DFT results

Compound; Method; Result
oxygen adsorbed on Ni(111) strained by -4.5%; r2SCAN (VASP, four layers); "O adsorption energy at 1/4 ML -2.33 eV; O adsorption energy from 1/4 to 1/2 ML -1.01 eV; O adsorption energy from 1/2 to 1 ML 0.839 eV; change in work function at 1/4 ML 1.01 eV"
oxygen on a monolayer of V on Pt(111) at +1% strain; r2SCAN (our DFT code, free layers: 2, layers: 4, spin orbit: False); "O adsorption energy at 1/4 ML -6.08 eV; change in work function at 1/4 ML 0.05 eV"
oxygen adsorbed on Fe(110) strained by -3%; r2SCAN (VASP); "O adsorption energy at 1/4 ML -3.61 eV; O adsorption energy from 1/4 to 1/2 ML -2.09 eV; O adsorption energy from 1/2 to 1 ML -1.22 eV; change in work function at 1/4 ML 0.14 eV; upright O vibration at 1/4 ML 485 cm⁻¹"
oxygen adsorbed on Ir(111) strained by +3%; r2SCAN (VASP); "O adsorption energy at 1/4 ML -1.77 eV; O adsorption energy from 1/4 to 1/2 ML -1.46 eV; change in work function at 1/4 ML 0.13 eV; upright O vibration at 1/4 ML 412 cm⁻¹"
atomic oxygen on the Rh monolayer supported on Os(0001) at a strain of +1.6%; the mean of r2SCAN and BEEF-vdW; "O adsorption energy at 1/4 ML -1.86 eV; O adsorption energy from 1/2 to 1 ML -1.02 eV; change in work function at 1/4 ML 0.92 eV; upright O vibration at 1/4 ML 498 cm⁻¹; energy of swapping the top two layers under oxygen 0.13 eV/atom"
oxygen on Pt(111) at +5% strain; HSE06 (our DFT code); "O adsorption energy at 1/4 ML -1.59 eV; O adsorption energy from 1/4 to 1/2 ML -1.19 eV; O adsorption energy from 1/2 to 1 ML -0.345 eV; change in work function at 1/4 ML 0.28 eV"
atomic oxygen on the Ag monolayer supported on Au(111); PET-MAD (a learned potential); "O adsorption energy at 1/4 ML -1.44 eV; O adsorption energy from 1/4 to 1/2 ML -0.249 eV; O adsorption energy from 1/2 to 1 ML 1.00 eV; upright O vibration at 1/4 ML 372 cm⁻¹"
oxygen on a monolayer of V on Tc on V(110); the mean of r2SCAN and BEEF-vdW; "O adsorption energy at 1/4 ML -5.28 eV; O adsorption energy from 1/4 to 1/2 ML -4.52 eV; O adsorption energy from 1/2 to 1 ML -3.61 eV; change in work function at 1/4 ML -0.04 eV; upright O vibration at 1/4 ML 497 cm⁻¹; energy of swapping the top two layers under oxygen 0.87 eV/atom"
oxygen adsorbed on Cu(111) strained by +2%; PET-MAD (a learned potential); "O adsorption energy at 1/4 ML -2.80 eV; O adsorption energy from 1/4 to 1/2 ML -1.52 eV; O adsorption energy from 1/2 to 1 ML 0.212 eV; upright O vibration at 1/4 ML 452 cm⁻¹"
oxygen adsorbed on Pd(111) strained by +5%; PET-MAD (a learned potential); "O adsorption energy at 1/4 ML -2.47 eV; O adsorption energy from 1/4 to 1/2 ML -1.94 eV; O adsorption energy from 1/2 to 1 ML -0.743 eV; upright O vibration at 1/4 ML 397 cm⁻¹"
atomic oxygen on the Pt monolayer supported on Ir(111) at a strain of +8%; PET-MAD (a learned potential); "O adsorption energy at 1/4 ML -2.45 eV; O adsorption energy from 1/4 to 1/2 ML -1.85 eV; O adsorption energy from 1/2 to 1 ML -0.71 eV; upright O vibration at 1/4 ML 366 cm⁻¹"
oxygen on Ru(0001) at -2% strain; the mean of r2SCAN and BEEF-vdW; "O adsorption energy at 1/4 ML -2.73 eV; O adsorption energy from 1/4 to 1/2 ML -2.18 eV; O adsorption energy from 1/2 to 1 ML -1.51 eV; change in work function at 1/4 ML 0.25 eV; upright O vibration at 1/4 ML 498 cm⁻¹; energy of swapping the top two layers under oxygen 0.00 eV/atom"